atomic N adsorbed on hydroxylated tetragonal SrTiO3(001), SrO-ended, with 3.3 OH that bridge two Sr and 3.3 lattice OH per nm², coverage 0.83 per nm² by r²SCAN+rVV10 (remark: the real surface's reconstruction is left out; the surface is metastable, as it has a lower form; a bond of the surface opens) -> shortest bond from adsorbate N to surface Sr 2.64 Å, shortest bond from adsorbate N to surface Ti 1.98 Å, shortest bond from adsorbate N to surface O 1.30 Å